DFT results

Within r²SCAN, orthorhombic Sr3Pt4Cd7 (Immm, #71) is found to have a formation enthalpy of -0.56 eV per atom.
Within r²SCAN, Mn2SiO4 (R-3) is found to have a formation enthalpy of -2.42 eV per atom. Measurements on Mn2SiO4 (olivine, Pnma) find a formation enthalpy of -1728.1 kJ/mol (298.15 K).